single H trapped at an O vacancy in amorphous Sn–Zn–O with an Sn:Zn cation ratio of 2:1, E_F = CBM, chemical-potential references ½O₂, ½H₂ / DD-PBE0 (remark: a learned potential made the glass; not checked against measurements) / SD of E_form over sites (charge state +1) 0.39 eV